Calculated properties

| crystal | system | method | remark | result |
|---|---|---|---|---|
| HfO2/SiO2:N/Si(001) | Si atom (bonded to 1 F at 1.59 Å, 1 O at 1.64 Å and 2 Si at 2.34 Å; bonded to the added F; 0.5 Å into the Si from the Si/SiO2 interface at the channel's upper face) at a Si dangling bond (backed by two Si and one O) with added F (charge 0; 0.2 Å into the amorphous SiO2 from the Si/SiO2 interface at the channel's upper face) in a stack | r²SCAN ΔSCF on HSE06 geometries | atoms' shifts narrowly missed their lab check; one small model of the interface; the frozen core made Si's shifts 12% too large in test molecules | Si 2p binding energy shift with respect to the average in the interior of defect-free silicon 1.97 eV |
| SiO2 on Si(001) | Si atom (bonded to 1 C at 1.86 Å and 3 Si at 2.33 to 2.40 Å; bonded to the added C; 0.7 Å into the Si from the interface) at a Si dangling bond (backed by three Si, a model of the Pb1 centre) with added CH3 (charge 0; 0.5 Å into the amorphous SiO2 from the interface) in a stack | HSE06 ΔSCF | atoms' shifts narrowly missed their lab check; one small model of the interface; the frozen core made Si's shifts 12% too large in test molecules | Si 2p binding energy shift with respect to the average in the interior of defect-free silicon 0.06 eV |
| 4H-SiC(11-20) surface covered with nitrided SiO2 | Si atom (bonded to 1 H at 1.83 Å and 4 C at 1.89 to 1.94 Å; bonded to the added H; 3.8 Å into the 4H-SiC from the interface) at interstitial H (charge -1; 3.7 Å into the 4H-SiC from the interface) in a stack | HSE06 ΔSCF | atoms' shifts narrowly missed their lab check; one small model of the interface; the frozen core made Si's shifts 12% too large in test molecules | Si 2p core-level shift (CLS) referenced to the same atom in the defect-free cell -0.60 eV |